Computed values

Compound	Symmetry	Theory	a-axis lattice constant [Å]	b lattice parameter [Å]	Length of lattice vector c [Å]	Density ρ [g/cm3]	Average distance from each atom to its closest neighbor [Å]	Cell angle beta (conventional cell) [degrees]
BiSbSeTe₂	P2/m	r²SCAN+D3(BJ)	7.371	4.246	10.50	6.917	3.001	103.7